DFT results

- YSc₂N₃(101̄0) surface (space group P3̄m1), slab thickness = 5.6 Å: DFT (PBE) calculated bandgap energy 0.00 eV
- Ge₂Si (space group Pmn2₁): hybrid DFT (HSE06) calculated bandgap energy 1.06 eV